DFT results

Compound & Space group & System & Theory & Result & experiment \\
\hline
monoclinic Hf2MoSi2Ti & P2_1/m & - & GGA-PBE & unit cell dimension a 6.935 angstrom; cell parameter along the b axis 3.568 angstrom; lattice parameter c 8.244 angstrom; ρ 9.069 g/cm^3; average nearest-neighbor distance 2.617 angstrom; angle between the a and c axes of the conventional cell 90.40 deg & - \\
rhombohedral ordered Ge0.25Si0.75 & R3m & - & GGA-PBE & unit cell dimension a 3.919 angstrom; lattice parameter c 19.20 angstrom; ρ 3.061 g/cm^3; average nearest-neighbor distance 2.384 angstrom; d_min(Ge–first shell) 2.411 angstrom; longest Ge–X distance (X = first-shell neighbor) 2.432 angstrom & - \\
monoclinic Au9HgSn2 & C2 & +1% biaxial strain in the (001) plane & r²SCAN & unit cell dimension a 9.176 angstrom; cell parameter along the b axis 5.272 angstrom; lattice parameter c 9.811 angstrom; ρ 16.15 g/cm^3; average nearest-neighbor distance 2.871 angstrom; d_min(Sn–first shell) 2.866 angstrom & - \\
trigonal CdMg2Te4Zn & P3m1 & P3m1 order with 40% unlike pairs & GGA-PBEsol & unit cell dimension a 4.488 angstrom; lattice parameter c 14.79 angstrom; ρ 4.744 g/cm^3; average nearest-neighbor distance 2.733 angstrom & - \\
rhombohedral ordered GaP0.875As0.125 & R3 & -2% biaxial strain in the (0001) plane & GGA-PBEsol & unit cell dimension a 9.263 angstrom; lattice parameter c 11.69 angstrom; ρ 4.872 g/cm^3; average nearest-neighbor distance 2.326 angstrom; d_min(P–first shell) 2.314 angstrom; longest P–X distance (X = first-shell neighbor) 2.394 angstrom & - \\
monoclinic AuI4In & C2/m & at 4 GPa & PBE+D3(BJ) & unit cell dimension a 12.92 angstrom; cell parameter along the b axis 4.083 angstrom; lattice parameter c 6.998 angstrom; ρ 7.489 g/cm^3; average nearest-neighbor distance 2.897 angstrom; d_min(I–first shell) 2.885 angstrom & - \\
trigonal AlAs2B3N6 & P3m1 & at 4 GPa & PBE+D3(BJ) & unit cell dimension a 2.652 angstrom; lattice parameter c 19.77 angstrom; ρ 4.046 g/cm^3; average nearest-neighbor distance 1.713 angstrom; d_min(As–first shell) 1.857 angstrom; longest As–X distance (X = first-shell neighbor) 2.012 angstrom & - \\
monoclinic ordered Zr0.125Ti0.875N & C2/m & - & GGA-PBEsol & unit cell dimension a 10.43 angstrom; cell parameter along the b axis 6.029 angstrom; lattice parameter c 5.202 angstrom; ρ 5.799 g/cm^3; average nearest-neighbor distance 2.090 angstrom; angle between the a and c axes of the conventional cell 109.5 deg & - \\
trigonal Cd3MgTe6Zn2 & P3m1 & - & GGA-PBEsol & unit cell dimension a 4.471 angstrom; lattice parameter c 22.16 angstrom; ρ 5.443 g/cm^3; average nearest-neighbor distance 2.725 angstrom; d_min(Cd–first shell) 2.782 angstrom; longest Cd–X distance (X = first-shell neighbor) 2.801 angstrom & - \\
orthorhombic CdN2RbY & P222 & +2.4% biaxial strain in the (100) plane & GGA-PBEsol & unit cell dimension a 5.879 angstrom; cell parameter along the b axis 6.266 angstrom; lattice parameter c 6.841 angstrom; ρ 4.148 g/cm^3; average nearest-neighbor distance 2.501 angstrom; d_min(Cd–first shell) 2.382 angstrom & - \\
trigonal titania (TiO2) & P3_121 & - & GGA-PBEsol & unit cell dimension a 5.702 angstrom; lattice parameter c 6.262 angstrom; ρ 2.256 g/cm^3; average nearest-neighbor distance 1.805 angstrom & TiO2 (rutile, P42/mnm): density = 4.3 g/cm³ (specific gravity) \\
orthorhombic Co4Fe9Mn3 & Pmmm & +0.75% uniaxial strain along [001] & GGA-PBE & unit cell dimension a 5.651 angstrom; cell parameter along the b axis 5.654 angstrom; lattice parameter c 5.722 angstrom; ρ 8.204 g/cm^3; average nearest-neighbor distance 2.455 angstrom; d_min(Co–first shell) 2.457 angstrom & - \\
trigonal ordered Mg0.5Zn0.5O & P3m1 & at 10 GPa & GGA-PBEsol & unit cell dimension a 3.217 angstrom; lattice parameter c 4.948 angstrom; ρ 4.556 g/cm^3; average nearest-neighbor distance 1.930 angstrom; d_min(Zn–first shell) 1.939 angstrom; longest Zn–X distance (X = first-shell neighbor) 1.950 angstrom & - \\
FeCo3PtNi3 & Pmm2 & +1.2% uniaxial strain along [010] & GGA-PBEsol & unit cell dimension a 2.532 angstrom; cell parameter along the b axis 8.184 angstrom; lattice parameter c 4.358 angstrom; ρ 11.10 g/cm^3; average nearest-neighbor distance 2.461 angstrom; d_min(Co–first shell) 2.434 angstrom & - \\
rhombohedral BiSb3Se3Te3 & R3m & - & PBE+D3(BJ) & unit cell dimension a 4.179 angstrom; lattice parameter c 57.89 angstrom; ρ 6.793 g/cm^3; average nearest-neighbor distance 2.951 angstrom; d_min(Sb–first shell) 2.841 angstrom; longest Sb–X distance (X = first-shell neighbor) 3.164 angstrom & - \\
Na5InGe2 & P21/m & +1.6% uniaxial strain along [100] & GGA-PBEsol & unit cell dimension a 5.850 angstrom; cell parameter along the b axis 9.277 angstrom; lattice parameter c 8.249 angstrom; ρ 2.802 g/cm^3; average nearest-neighbor distance 2.863 angstrom; d_min(In–first shell) 2.525 angstrom & - \\